crystal & space group & case & theory & result \\
\hline
CsK2Zn3As3 & P-62m & element: K & PBEsol, harmonic & root-mean-square displacement of K along one axis at 298 K by PBEsol 0.158 Å \\
Cd3O2Cl2 & P21/c & - & HSE06 & theoretical least direct gap 2.84 eV \\
hexagonal YPtSi & P-6m2 & - & r2SCAN & energy of formation -1.25 eV/atom \\
orthorhombic LaAgAl$_{2}$ & Cmcm & - & r2SCAN & density 5.41 g/cm³; cohesive energy 3.91 eV/atom; states at Fermi level 0.572 per eV per atom \\
triclinic Tl$_{4}$SnSe$_{2}$S$_{2}$ & P-1 & - & HSE06 & theoretical least direct gap 1.91 eV \\
tetragonal Mn$_{5}$B$_{3}$ & I4/mcm & - & PBE & net moment 0.88 μB/atom \\
tetragonal Rb$_{2}$MnPdF$_{6}$ & P4/mmm & transition: Néel & PBE force theorem, mean field & mean-field Néel temperature by the force theorem 748 K \\
cubic dipotassium sodium aluminum hexafluoride & Fm-3m & - & DD-RSH-CAM & theoretical excess of the least direct gap over the band gap by DD-RSH-CAM 0.00 eV \\